Calculated properties

compound & system & functional & remark & result \\
\hline
a Si vacancy near the interface of nitrided SiO2 on Si(110) & 2.7 Å into the Si from interface 1, at a site bonded to 4 Si & r2SCAN & one site in one model; one charge is only metastable; a nearby site is lower; a lower state of another sort isn't counted; includes a wider rearrangement of the stack; its rebonding leaves an atom further out short of a bond; not converged with the cell's size; the same calculation in HSE06 missed its lab check & thermodynamic charge-state transition energy (+2/+1) from the top of the silicon valence band -0.25 eV \\
Si vacancy near the Si₂N₂O/Si(001) interface & 3.5 Å into the Si from interface 2, at a site bonded to 4 Si & HSE06 & one site in one model; a nearby site is lower; a lower state of another sort isn't counted; includes a wider rearrangement of the stack; the carrier is trapped on other atoms nearby; not converged with the cell's size; this method missed its lab check & thermodynamic charge-state transition energy (0/-1) from the top of the silicon valence band 0.84 eV; trap level depth E_c − E_t for the 0/-1 transition, relative to E_c of silicon 0.28 eV; defect level (0/-1) above E_V of a-Si₂N₂O 2.63 eV; (0/-1) charge transition level below the CBM of amorphous Si₂N₂O 2.37 eV \\
Si on Al's site near the interface of Al2O3 on Si(001) & 1.6 Å into the amorphous Al2O3 from interface 2, the lower (001) face of Si against Al2O3, at a site bonded to 4 O & r2SCAN & one site in one model; one charge is only metastable; the glass itself may hold the carrier; the same calculation in HSE06 missed its lab check & thermodynamic charge-state transition energy (+1/-1) from the top of the silicon valence band 1.27 eV \\
oxygen vacancy with added NH near the interface of HfO₂ on silicon(001) & 0.3 Å into the amorphous HfO2 from interface 1, the upper (001) face of Si against HfO2 & HISS & one site in one model; the passivant doesn't stay bonded at the defect; includes a wider rearrangement of the stack; its depth differs with its charge; the same calculation in HSE06 missed its lab check & thermodynamic charge-state transition energy (+2/0) from the top of the silicon valence band 1.23 eV \\
near-interface Si dangling bond (back-bonds: 2 Si, 1 O) + S, HfO₂/SiO₂/Si(001) & 0.5 Å into the Si from interface 4, the lower (001) face of Si against SiO2 & HISS & one site in one model; a lower structure may be missing; the passivant also bonds to other atoms; its rebonding leaves an atom further out short of a bond; the same calculation in HSE06 missed its lab check & thermodynamic charge-state transition energy (+1/0) from the top of the silicon valence band 0.34 eV \\